With LDA, we obtain for Y/Al co-doped CaTiO3 perovskite (4 Y replacing Ca and 4 Al replacing Ti per 8 f.u.) (single quasirandom supercell with P1 symmetry at zero stress, pseudocubic axes a, b, c from shortest to longest) (remark: not checked against measurements; the perovskite cell's tilts and polarity may come from its cation order) an average inter-octahedral bond angle at the shared anions of 152.1 deg and a largest departure of a unit-cell angle from 90° of 1.7 deg.
With LDA, we obtain for Ruddlesden-Popper Sr2ZrO4 (stress-free, space group P42/ncm, the ideal Ruddlesden-Popper cell's axes a ≤ b) (remark: not checked against measurements) an average inter-octahedral bond angle at the shared anions of 169.2 deg.
Calculations on BaTiO3 crystallized in a perovskite lattice (space group R3m, zero stress, pseudocubic axes with a ≤ b ≤ c) with PBEsol (remark: not checked against measurements) yield an average inter-octahedral bond angle at the shared anions of 172.4 deg and a largest departure of a unit-cell angle from 90° of 0.1 deg.
With r2SCAN+rVV10, we obtain for CaGeO3 crystallized in a perovskite lattice (orthorhombic Pnma, fully relaxed, pseudocubic setting with a ≤ b ≤ c) (remark: not checked against measurements) an average inter-octahedral bond angle at the shared anions of 157.1 deg and a largest departure of a unit-cell angle from 90° of 0.3 deg.
With r2SCAN+rVV10, we obtain for CdHfO3 crystallized in a perovskite lattice (space group R3c, zero stress, pseudocubic axes with a ≤ b ≤ c) (remark: not checked against measurements) an average inter-octahedral bond angle at the shared anions of 145.4 deg and a largest departure of a unit-cell angle from 90° of 2.1 deg.
With LDA, we obtain for the Ruddlesden–Popper (RP) compound Ca4Hf3O10 (fully relaxed, space group P21/c, axes of the ideal Ruddlesden-Popper cell with a ≤ b) (remark: not checked against measurements; the Ruddlesden-Popper cell can't hold tilts that may lower it) an average inter-octahedral bond angle at the shared anions of 145.5 deg and a largest departure of a unit-cell angle from 90° of 1.9 deg.
Calculations on perovskite CaTiO3 with 2 La for Ca and 2 Ga for Ti in 8 formula units (one quasi-random cell, stress-free, space group Pm, pseudocubic axes a ≤ b ≤ c) with r2SCAN+rVV10 (remark: not checked against measurements; the perovskite cell's tilts and polarity may come from its cation order) yield an average inter-octahedral bond angle at the shared anions of 155.8 deg and a largest departure of a unit-cell angle from 90° of 0.5 deg.
Calculations on LaYbO3 crystallized in a perovskite lattice (orthorhombic Pnma, fully relaxed, pseudocubic setting with a ≤ b ≤ c) with r2SCAN+rVV10 (remark: not checked against measurements) yield an average inter-octahedral bond angle at the shared anions of 142.2 deg and a largest departure of a unit-cell angle from 90° of 1.8 deg.
With r2SCAN+rVV10, we obtain for NdLuO3 crystallized in a perovskite lattice (orthorhombic Pnma, fully relaxed, pseudocubic setting with a ≤ b ≤ c) (remark: not checked against measurements) an average inter-octahedral bond angle at the shared anions of 140.6 deg and a largest departure of a unit-cell angle from 90° of 2.5 deg.
Calculations on perovskite-phase SrTiO3 with Ca occupying 4 of the Sr sites in 8 formula units (one quasi-random cell, (001) film clamped to the lattice of SrVO3, space group Pm, pseudocubic axes a ≤ b) with PBEsol (remark: not checked against measurements; the perovskite cell's tilts and polarity may come from its cation order; for one orientation of the dopants) yield an average inter-octahedral bond angle at the shared anions of 160.3 deg.
Calculations on Ruddlesden-Popper Ca2HfO4 (stress-free, space group Pbca, the ideal Ruddlesden-Popper cell's axes a ≤ b) with LDA (remark: not checked against measurements) yield an average inter-octahedral bond angle at the shared anions of 146.7 deg and a largest departure of a unit-cell angle from 90° of 1.5 deg.
Calculations on the Ruddlesden–Popper (RP) compound Ca3Sn2O7 (Cmc21 symmetry, no applied stress, a ≤ b in the frame of the ideal RP cell) with LDA (remark: not checked against measurements) yield an average inter-octahedral bond angle at the shared anions of 145.3 deg and a largest departure of a unit-cell angle from 90° of 1.9 deg.
Calculations on perovskite SrZrO3 (stress-free, space group Pnma, pseudocubic axes a ≤ b ≤ c) with PBEsol (remark: not checked against measurements) yield an average inter-octahedral bond angle at the shared anions of 155.0 deg and a largest departure of a unit-cell angle from 90° of 0.6 deg.
Calculations on perovskite-phase SrTiO3 with Ca occupying 4 of the Sr sites in 8 formula units (epitaxial (110) film, in-plane biaxial strain of 0%, single quasirandom supercell in space group Pm, a ≤ b in pseudocubic notation) with r2SCAN+rVV10 (remark: not checked against measurements; the perovskite cell's tilts and polarity may come from its cation order; for one orientation of the dopants) yield an average inter-octahedral bond angle at the shared anions of 161.1 deg and a largest departure of a unit-cell angle from 90° of 0.1 deg.
With LDA, we obtain for CdZrO3 crystallized in a perovskite lattice (space group R3c, zero stress, pseudocubic axes with a ≤ b ≤ c) (remark: not checked against measurements) an average inter-octahedral bond angle at the shared anions of 143.4 deg and a largest departure of a unit-cell angle from 90° of 2.6 deg.
With LDA, we obtain for perovskite-phase SrTiO3 with Ca occupying 4 of the Sr sites in 8 formula units (one quasi-random cell, (110) film clamped to the lattice of SrRuO3, space group Pm, pseudocubic axes a ≤ b) (remark: not checked against measurements; the perovskite cell's tilts and polarity may come from its cation order; functionals give different space groups; for one orientation of the dopants) an average inter-octahedral bond angle at the shared anions of 160.0 deg and a largest departure of a unit-cell angle from 90° of 1.0 deg.
With r2SCAN+rVV10, we obtain for the Ruddlesden–Popper (RP) compound Sr3Ti2O7 (fully relaxed, space group I4/mmm, axes of the ideal Ruddlesden-Popper cell with a ≤ b) (remark: not checked against measurements) an average inter-octahedral bond angle at the shared anions of 178.6 deg.
With PBEsol, we obtain for perovskite CaTiO3 with 6 Y for Ca and 6 Al for Ti in 8 formula units (one quasi-random cell, stress-free, space group Pm, pseudocubic axes a ≤ b ≤ c) (remark: not checked against measurements; the perovskite cell's tilts and polarity may come from its cation order) an average inter-octahedral bond angle at the shared anions of 151.8 deg and a largest departure of a unit-cell angle from 90° of 1.6 deg.
With r2SCAN+rVV10, we obtain for perovskite-phase SrTiO3 with Ca occupying 4 of the Sr sites in 8 formula units (one quasi-random cell, (001) film clamped to the lattice of LaNiO3, space group Pm, pseudocubic axes a ≤ b) (remark: not checked against measurements; the perovskite cell's tilts and polarity may come from its cation order; for one orientation of the dopants) an average inter-octahedral bond angle at the shared anions of 160.9 deg.
With PBEsol, we obtain for LaInO3 crystallized in a perovskite lattice (orthorhombic Pnma, fully relaxed, pseudocubic setting with a ≤ b ≤ c) (remark: not checked against measurements) an average inter-octahedral bond angle at the shared anions of 142.8 deg and a largest departure of a unit-cell angle from 90° of 2.4 deg.
Calculations on CdSnO3 crystallized in a perovskite lattice (orthorhombic Pnma, fully relaxed, pseudocubic setting with a ≤ b ≤ c) with r2SCAN+rVV10 (remark: not checked against measurements) yield an average inter-octahedral bond angle at the shared anions of 143.2 deg and a largest departure of a unit-cell angle from 90° of 1.3 deg.
Calculations on the Ruddlesden–Popper (RP) compound Ca4Sn3O10 (fully relaxed, space group P21/c, axes of the ideal Ruddlesden-Popper cell with a ≤ b) with LDA (remark: not checked against measurements; the Ruddlesden-Popper cell can't hold tilts that may lower it) yield an average inter-octahedral bond angle at the shared anions of 145.2 deg and a largest departure of a unit-cell angle from 90° of 2.0 deg.
Calculations on PbZrO3 crystallized in a perovskite lattice (space group R3c, zero stress, pseudocubic axes with a ≤ b ≤ c) with LDA (remark: not checked against measurements) yield an average inter-octahedral bond angle at the shared anions of 158.8 deg and a largest departure of a unit-cell angle from 90° of 0.2 deg.
Calculations on perovskite-phase SrZrO3 with Ca occupying 4 of the Sr sites in 8 formula units (1 SQS cell, unstressed, sp. gr. Pm, a_pc ≤ b_pc ≤ c_pc) with LDA (remark: not checked against measurements; the perovskite cell's tilts and polarity may come from its cation order) yield an average inter-octahedral bond angle at the shared anions of 148.8 deg and a largest departure of a unit-cell angle from 90° of 1.3 deg.